Computed values

With r²SCAN, we obtain for an In atom (bonded to 6 O; 3.66 Å from the defect) at an O vacancy holding one H (charge +1; as H on metal; the missing O was bonded to 2 In and 1 Zn; nearest metals In at 1.9 Å, In at 2.0 Å, In at 3.2 Å, Zn at 3.4 Å and In at 3.4 Å) in InGaZnO₄ in a low-density amorphous state at 5.53 g/cm³ (remark: such values missed their lab check, which had only other elements; a learned potential made the glass; includes a lasting rearrangement of the glass) a ¹¹⁵In C_Q of -310 MHz and a quadrupolar asymmetry of 0.38.
With LAK, we obtain for cubic ZrCu₄Ag in No. 216 (r2SCAN-optimized geometry) a ρ₀λ figure of merit in the constant-mean-free-path approximation of 11.8 ×10⁻¹⁶ Ω m².
With detailed balance with unit sticking on RPBE//rev-vdW-DF2, we obtain for Ru(CO)₄ on Ru(0001) (remark: the same calculation in rev-vdW-DF2 missed its lab check on binding energies; some starts fell apart, so it may be short-lived) a log10 of the desorption rate constant in s⁻¹ at 200 °C of -2.9, a log10 of the desorption rate constant in s⁻¹ at 300 °C of 1.0 and a log10 of the desorption rate constant in s⁻¹ at 400 °C of 3.7.
With r²SCAN+rVV10, we obtain for t-PbTiO₃(001) (space group P4mm) between Ir-terminated IrAl(001) electrodes in short circuit (16 cation planes thick, ending in TiO2 below and PbO above, CsCl-type IrAl strained to fit the film, abrupt single-domain model, polarized toward the top interface) (remark: not checked against measurements) an avg. out-of-plane polar cation–anion offset (bulk) of 0.41 Å.
Calculations on bcc-Mo(110)/TiN/bcc-Mo(110) with a roughly 15 Å melt-quenched TiN layer (lowest-energy of 3 small samples, layers listed bottom to top, close-packed rows parallel) with r²SCAN + Landauer transport (remark: this method missed its lab check on sharp joins of pure metals; a learned potential made the glass) yield a specific resistance of 5.08 fΩ m², a mean electron reflection probability of 85.5 % and a Landauer conductance divided by cross-sectional area of 0.1681 ×10¹⁵ S/m².
Calculations on Zr(NMe2)4 adsorbed on β-Si3N4(0001) with 6.0 NH2 and 6.0 NH per nm² (adsorbed as the whole molecule, 0.67 per square nanometre) with RPBE-D3//r²SCAN+rVV10 (remark: not checked against measurements) yield an adsorption energy (negative if bound) of -0.95 eV.
With HSE, we obtain for an N dangling bond (backed by two Si) near the interface of Si3N4 on Si(001) (0.1 Å into the amorphous Si3N4 from interface 2) (remark: one site in one model; this method missed its lab check) an effective U for charge state 0 of 0.93 eV.
Calculations on the aqueous equilibrium [MoO4]²⁻ + H3PO4 ⇌ [MoO2(PO4)(OH)(H2O)]²⁻ (ligand, in any protonation state: phosphate) with r²SCAN-D4/SMD//B3LYP-D4 with no outer waters (remark: not checked against measurements, and ωB97M-V/SMD's mean absolute error on binding constants is 8.1 log units) yield a log Keq at 25 °C of 7.1.
Calculations on Sc on Ga's site at the coherent twin boundary on (111) in cubic GaSb (gallium antimonide) in No. 216 (rotation twin, q = 0) with HSE06 on r²SCAN geometries (remark: not checked against measurements) yield a ΔE_seg (site adjacent to the fault plane, nearest position, negative = segregation favored) of -0.053 eV.
Calculations on the gas-phase dissociative electron attachment e⁻ + IrMeF3 → IrF3⁻ + CH3 with r²SCAN-D4//ωB97X-D3(BJ) (remark: not checked against measurements; a ground state's spin is unsure) yield a thermodynamic threshold (T = 0 K) of -0.47 eV.
Calculations on atomic Cl adsorbed on Sc/Si-terminated ScSi(010) (axes c < a < b) with RPBE//rev-vdW-DF2 (remark: the same calculation in rev-vdW-DF2 missed its lab check on binding energies; the program warned about an electronic state) yield a ΔG_ads (harmonic approximation, 200 °C, 10 Pa) of -3.49 eV, a ΔG_ads (harmonic approximation, 300 °C, 10 Pa) of -3.28 eV and a ΔG_ads (harmonic approximation, 400 °C, 10 Pa) of -3.08 eV.
With r²SCAN, we obtain for a S substitutional on C (SC) in 4H-silicon carbide (at a hexagonal (h) C lattice site, total spin moment 0 μB in the +2 charge state and 1 μB in the +1 charge state) (remark: such energies were too low in their lab check) a vertical optical transition energy for electron ionization at q = +1 of 1.13 eV and a photon energy of vertical emission on hole capture at charge +1, if radiative of 1.48 eV.